DFT results

[r²SCAN on HSE06 geometries] 4H-SiC [P63mc], vacancy of C next to a vacancy of Si, 4H polytype, charge 0, spin 1, on the hexagonal site of Si and the quasi-cubic site of C, about Cs symmetry, nucleus: C with 4 Si at 1.88 to 1.91 Å, 2.97 Å from the atom with the most spin, mean of 2 alike (remark: the ground state is unsure; in a test radical the isotropic part was over 25% off the all-electron value): isotropic ¹³C hyperfine coupling constant = 7.47 MHz, anisotropic ¹³C HFC A_aniso (A∥ = A_iso + 2A_aniso) = 1.65 MHz